DFT results

With PBEsol, we obtain for the (110) Hf2MoPd surface in P4/mmm, No. 123 (film 9.3 angstroms in thickness) an E_surf of 2.25 J m-2.